Simulation summary

Formula	Symmetry	Case	Functional	Result
Al3Ti2Zn	P6_3/mmc, hexagonal	(10-10) face, 4.4 Å thin film	PBEsol+DMFT	largest lasting magnetic moment of any d shell in the paramagnetic regime 0.402 μ_B; maximum equal-time d-shell moment 1.720 μ_B; quasi-particle mass in units of the bare band mass 1.329
Fe2PtTa	I-4m2, tetragonal	(100) face, 3.7 Å thin film	PBEsol+DMFT	largest lasting magnetic moment of any d shell in the paramagnetic regime 2.215 μ_B; maximum equal-time d-shell moment 2.547 μ_B